amorphous InGaZnO4 of low density (5.24 g/cm³), Ga atom (neighbours O at 1.82, 1.84 and 1.87 Å; H at 1.61 Å; nearest metal Ga at 3.04 Å; 1.61 Å from the defect) at an O vacancy holding two H (charge 0; as two H on metals; the missing O was bonded to 2 In and 1 Ga; nearest metals Ga at 1.8 Å, In at 2.3 Å, In at 2.4 Å, Ga at 3.2 Å and Ga at 3.4 Å) / LAK ΔSCF on r2SCAN geometries (remark: not checked against measurements; a learned potential made the glass) / core-level Ga 2p binding-energy shift (relative to its element's mean in the defect-free film): 0.22 eV
amorphous indium-gallium oxide (1:5 In:Ga), Ga atom (with a share of the trapped electrons; neighbours O at 1.88, 1.91 and 2.07 Å; nearest metal In at 2.81 Å; 1.28 Å from the defect) at an O vacancy (charge 0; the missing O was bonded to 1 In and 3 Ga; nearest metals Ga at 1.3 Å, In at 2.2 Å, Ga at 2.4 Å, Ga at 3.0 Å and In at 3.5 Å) / LAK ΔSCF on r2SCAN geometries (remark: not checked against measurements; a learned potential made the glass) / core-level Ga 2p binding-energy shift (relative to its element's mean in the defect-free film): -0.51 eV
monoclinic Ga2O3, Al_Ga, charge 0, on the Ga site with 6 O at 1.94 to 2.07 Å, atom: Ga with 6 O at 1.93 to 2.09 Å, 3.0 Å from the defect / PBEsol ΔSCF on r2SCAN geometries (remark: such values missed their lab check, which had only other elements) / core-level Ga 2p binding-energy shift (relative to the same site in the perfect crystal): 0.03 eV / core-level Ga 2p binding-energy shift (relative to the mean over Ga's sites in the perfect crystal): -0.04 eV
wurtzite GaN [P63mc], As on N's site next to interstitial H, charge -1, atom: Ga with 1 H at 1.61 Å, 3 N at 1.99 to 2.00 Å and 1 As at 2.30 Å, 1.6 Å from the defect / PBEsol ΔSCF on r2SCAN geometries (remark: such values missed their lab check, which had only other elements) / core-level Ga 2p binding-energy shift (relative to the perfect crystal): -1.06 eV
amorphous In-Ga-Zn oxide (In:Ga:Zn = 1:1:2), Ga atom (with a share of the trapped electrons; neighbours O at 1.85, 1.85 and 1.87 Å; nearest metal In at 2.56 Å; 2.82 Å from the defect) at interstitial H (charge -1; as a hydroxyl; nearest metals Ga at 2.5 Å, In at 2.7 Å, Ga at 2.8 Å, In at 3.0 Å and Zn at 3.1 Å) / HSE06 ΔSCF on r2SCAN geometries (remark: not checked against measurements; a learned potential made the glass; the structure isn't a minimum in HSE06; metals trap two of the electrons, and in HSE06 such forms are almost never as stable as charge +1; includes a lasting rearrangement of the glass; without the cell's charged background, about 0.2 eV higher per unit of positive charge) / core-level Ga 2p binding-energy shift (relative to its element's mean in the defect-free film): -0.53 eV
amorphous indium-gallium oxide (2:1 In:Ga), Ga atom (with a share of the trapped electrons; neighbours O at 1.84, 1.90 and 1.96 Å; nearest metal In at 2.68 Å; 4.01 Å from the defect) at interstitial H (charge -1; as a hydroxyl; nearest metals In at 2.5 Å, Ga at 2.5 Å, In at 2.6 Å, In at 2.6 Å and In at 2.9 Å) / LAK ΔSCF on r2SCAN geometries (remark: not checked against measurements; a learned potential made the glass; it may ionize in a larger cell; metals trap two of the electrons, and in HSE06 such forms are almost never as stable as charge +1; includes a lasting rearrangement of the glass; without the cell's charged background, about 0.2 eV higher per unit of positive charge) / core-level Ga 2p binding-energy shift (relative to its element's mean in the defect-free film): -0.61 eV
amorphous gallium-zinc oxide (2:1 Ga:Zn), Ga atom (with a share of the trapped electrons; neighbours O at 1.86, 1.91, 2.05 and 2.08 Å; nearest metal Zn at 2.35 Å; 1.82 Å from the defect) at an O vacancy (charge 0; the missing O was bonded to 1 Ga and 2 Zn; nearest metals Zn at 1.3 Å, Ga at 1.8 Å, Zn at 2.8 Å, Ga at 3.0 Å and Zn at 3.1 Å) / r2SCAN ΔSCF (remark: not checked against measurements; a learned potential made the glass; includes a lasting rearrangement of the glass) / core-level Ga 2p binding-energy shift (relative to its element's mean in the defect-free film): -1.35 eV
amorphous In-Ga oxide (In:Ga = 1:1), Ga atom (with a share of the trapped electrons; neighbours O at 1.86, 1.87 and 1.94 Å; nearest metal In at 2.53 Å; 2.6 Å from the defect) at interstitial H (charge -1; as a hydroxyl; nearest metals Ga at 2.6 Å, In at 2.6 Å, In at 2.6 Å, In at 2.7 Å and In at 3.2 Å) / r2SCAN ΔSCF (remark: not checked against measurements; a learned potential made the glass; it may ionize in a larger cell; metals trap two of the electrons, and in HSE06 such forms are almost never as stable as charge +1; without the cell's charged background, about 0.2 eV higher per unit of positive charge) / core-level Ga 2p binding-energy shift (relative to its element's mean in the defect-free film): -0.66 eV
amorphous mixed oxide of indium, gallium and zinc in the atomic proportions 1:3:6, Ga atom (with a share of the trapped electrons; neighbours O at 1.85, 1.90 and 1.91 Å; nearest metal Ga at 2.37 Å; 4.1 Å from the defect) at an O vacancy holding one H (charge -1; as H on metal; the missing O was bonded to 1 Ga and 3 Zn; nearest metals Ga at 1.8 Å, Zn at 1.9 Å, Zn at 2.2 Å, Zn at 2.6 Å and Zn at 3.3 Å) / r2SCAN ΔSCF (remark: not checked against measurements; a learned potential made the glass; metals trap two of the electrons, and in HSE06 such forms are almost never as stable as charge +1; without the cell's charged background, about 0.2 eV higher per unit of positive charge) / core-level Ga 2p binding-energy shift (relative to its element's mean in the defect-free film): -0.28 eV
SiO2 on the polar faces of GaN, Ga atom (bonded to 3 N at 1.87 to 1.89 Å; 2.3 Å from the defect's centre; 1.0 Å into the GaN from the interface at the Ga face (0001) of GaN) at an O vacancy (charge +2; 1.2 Å into the amorphous SiO2 from the interface at the Ga face (0001) of GaN) in a stack / PBEsol ΔSCF on HSE06 geometries (remark: atoms' shifts narrowly missed their lab check; one small model of the interface; atoms move off their sites) / core-level Ga 2p binding-energy shift (relative to the mean line inside the GaN without the defect): 1.59 eV / initial-state part of the Ga 2p shift (relative to the mean line inside the GaN without the defect): 1.61 eV / final-state (screening) part of the Ga 2p shift (relative to the mean line inside the GaN without the defect): -0.02 eV
zinc-blende GaAs [F-43m], O_i, charge 0, atom: Ga with 1 O at 1.83 Å and 3 As at 2.42 to 2.43 Å, 1.8 Å from the defect / PBEsol ΔSCF on r2SCAN geometries (remark: such values missed their lab check, which had only other elements; one k-point can split like atoms by about 0.3 eV; it probably gave Ga-O's shift in GaAs the wrong sign) / core-level Ga 2p binding-energy shift (relative to the perfect crystal): -0.21 eV
amorphous mixed oxide of indium, gallium and zinc in the atomic proportions 2:3:1, Ga atom (neighbours O at 1.85, 1.86, 1.86 and 1.86 Å; nearest metal Zn at 2.99 Å; 2.24 Å from the defect) at an O vacancy (charge +2; the missing O was bonded to 1 In, 2 Ga and 1 Zn; nearest metals Ga at 1.9 Å, Ga at 2.2 Å, Zn at 2.3 Å, In at 2.7 Å and Ga at 3.0 Å) / HSE06 ΔSCF on r2SCAN geometries (remark: not checked against measurements; a learned potential made the glass; without the cell's charged background, about 0.2 eV higher per unit of positive charge) / core-level Ga 2p binding-energy shift (relative to its element's mean in the defect-free film): 0.70 eV
pseudomorphic Al0.25Ga0.75N on GaN(0001), Ga atom (bonded to 3 N at 1.86 to 1.87 Å; 2.4 Å from the defect's centre; 1.7 Å into the GaN from the interface at the N face (000-1) of GaN) at an N vacancy (charge +3; 0.9 Å into the GaN from the interface at the N face (000-1) of GaN) in a stack / HSE06 ΔSCF (remark: atoms' shifts narrowly missed their lab check; one small model of the interface; the alloy is an ordered stand-in) / core-level Ga 2p binding-energy shift (relative to the mean line inside the GaN without the defect): 1.89 eV
amorphous HfO2 film on amorphous InGaZn4O7, Ga atom (bonded to 3 O at 1.88 to 1.94 Å and 1 N at 1.90 Å; bonded to the added N; at the interface) at an O vacancy with 2 N in place of 2 O beside it (charge 0; 1.1 Å into the amorphous InGaZn4O7 from the interface) in a stack / PBEsol ΔSCF on HSE06 geometries (remark: atoms' shifts narrowly missed their lab check; one small model of the interface; includes a wider rearrangement of the stack) / core-level Ga 2p binding-energy shift (relative to the same atom without the defect): -0.34 eV / initial-state part of the Ga 2p shift (relative to the same atom without the defect): -0.09 eV / final-state (screening) part of the Ga 2p shift (relative to the same atom without the defect): -0.25 eV
amorphous mixed oxide of indium, gallium and zinc in the atomic proportions 1:3:2, Ga atom (with a share of the trapped electrons; neighbours O at 1.84, 1.96 and 2.03 Å; nearest metal Zn at 2.53 Å; 1.61 Å from the defect) at an O vacancy (charge 0; the missing O was bonded to 1 In, 1 Ga and 1 Zn; nearest metals Zn at 1.5 Å, Ga at 1.6 Å, In at 2.5 Å, Ga at 3.1 Å and Ga at 3.1 Å) / HSE06 ΔSCF on r2SCAN geometries (remark: not checked against measurements; a learned potential made the glass) / core-level Ga 2p binding-energy shift (relative to its element's mean in the defect-free film): -0.48 eV
amorphous mixed oxide of indium, gallium and zinc in the atomic proportions 2:1:1, Ga atom (neighbours O at 1.81, 1.86 and 1.97 Å; H at 1.56 Å; nearest metal Zn at 2.87 Å; 1.56 Å from the defect) at an O vacancy holding two H (charge 0; as two H on metals; the missing O was bonded to 2 Ga and 1 Zn; nearest metals Ga at 1.9 Å, Zn at 1.9 Å, Ga at 2.2 Å, Ga at 2.8 Å and In at 3.6 Å) / LAK ΔSCF on r2SCAN geometries (remark: not checked against measurements; a learned potential made the glass; includes a lasting rearrangement of the glass) / core-level Ga 2p binding-energy shift (relative to its element's mean in the defect-free film): 0.29 eV
Al2O3/Al0.25Ga0.75N(0001), Ga atom (bonded to 2 N at 1.84 to 1.85 Å and 1 O at 1.92 Å; 1.9 Å from the defect's centre; 1.5 Å into the Al0.25Ga0.75N from the interface at the Ga face (0001) of Al0.25Ga0.75N) at an N vacancy (charge +3; 1.5 Å into the Al0.25Ga0.75N from the interface at the Ga face (0001) of Al0.25Ga0.75N) in a stack / PBEsol ΔSCF on HSE06 geometries (remark: atoms' shifts narrowly missed their lab check; one small model of the interface; the glass has partly ordered; includes a wider rearrangement of the stack; atoms move off their sites; not converged with the cell's size) / core-level Ga 2p binding-energy shift (relative to the mean line inside the Al0.25Ga0.75N without the defect): 2.14 eV / initial-state part of the Ga 2p shift (relative to the mean line inside the Al0.25Ga0.75N without the defect): 2.08 eV
amorphous In-Ga-Zn oxide (In:Ga:Zn = 1:2:1), metal with a share of the trapped electrons at an O vacancy (charge 0) / LAK ΔSCF on r2SCAN geometries (remark: not checked against measurements; a learned potential made the glass; some sites include a lasting rearrangement of the glass) / core-level Ga 2p binding-energy shift (relative to its element's mean in the defect-free film, mean over 19 sites where that is Ga): -0.35 eV / core-level Ga 2p binding-energy shift (relative to its element's mean in the defect-free film, lowest of 19 sites where that is Ga): -0.81 eV / core-level Ga 2p binding-energy shift (relative to its element's mean in the defect-free film, highest of 19 sites where that is Ga): 0.05 eV / scatter (1σ) of the core-level Ga 2p binding-energy shift (over 19 sites where that is Ga): 0.27 eV / core-level In 3d binding-energy shift (relative to its element's mean in the defect-free film, mean over 11 sites where that is In): -0.43 eV / core-level In 3d binding-energy shift (relative to its element's mean in the defect-free film, lowest of 11 sites where that is In): -1.00 eV
amorphous In-Ga-Zn oxide (In:Ga:Zn = 4:1:1), Ga atom (neighbours O at 1.87, 1.90 and 2.00 Å; H at 1.58 Å; nearest metal In at 3.05 Å; 1.58 Å from the defect) at an O vacancy holding one H (charge +1; as H on metal; the missing O was bonded to 1 In and 2 Ga; nearest metals Ga at 1.8 Å, In at 2.3 Å, Ga at 2.7 Å, In at 3.6 Å and In at 3.6 Å) / r2SCAN ΔSCF (remark: not checked against measurements; a learned potential made the glass; without the cell's charged background, about 0.2 eV higher per unit of positive charge) / core-level Ga 2p binding-energy shift (relative to its element's mean in the defect-free film): 0.02 eV
amorphous Ga-Zn oxide (Ga:Zn = 1:2), metal with a share of the trapped electrons at an O vacancy (charge 0) / HSE06 ΔSCF on r2SCAN geometries (remark: not checked against measurements; a learned potential made the glass; some sites include a lasting rearrangement of the glass) / core-level Ga 2p binding-energy shift (relative to its element's mean in the defect-free film, mean over 9 sites where that is Ga): -0.23 eV / core-level Ga 2p binding-energy shift (relative to its element's mean in the defect-free film, lowest of 9 sites where that is Ga): -0.51 eV / core-level Ga 2p binding-energy shift (relative to its element's mean in the defect-free film, highest of 9 sites where that is Ga): 0.05 eV / scatter (1σ) of the core-level Ga 2p binding-energy shift (over 9 sites where that is Ga): 0.19 eV
amorphous Al2O3 film on amorphous InGa3Zn2O8, Ga atom (bonded to 4 O at 1.85 to 2.00 Å; 1.8 Å from the defect's centre; 0.8 Å into the amorphous Al2O3 from the interface) at an O vacancy with added 2 H (charge +4; 0.7 Å into the amorphous InGa3Zn2O8 from the interface) in a stack / HSE06 ΔSCF (remark: atoms' shifts narrowly missed their lab check; one small model of the interface; includes a wider rearrangement of the stack; the passivant doesn't stay bonded at the defect) / core-level Ga 2p binding-energy shift (relative to the same atom without the defect): 1.23 eV
amorphous Ga-Zn oxide (Ga:Zn = 5:1), Ga atom (with a share of the trapped electrons; neighbours O at 1.90, 1.91 and 2.09 Å; nearest metal Ga at 2.54 Å; 1.79 Å from the defect) at an O vacancy holding one H (charge -1; as H on metal; the missing O was bonded to 2 Ga and 1 Zn; nearest metals Ga at 1.2 Å, Ga at 1.8 Å, Zn at 2.5 Å, Ga at 3.3 Å and Ga at 3.3 Å) / LAK ΔSCF on r2SCAN geometries (remark: not checked against measurements; a learned potential made the glass; metals trap two of the electrons, and in HSE06 such forms are almost never as stable as charge +1; without the cell's charged background, about 0.2 eV higher per unit of positive charge) / core-level Ga 2p binding-energy shift (relative to its element's mean in the defect-free film): -0.93 eV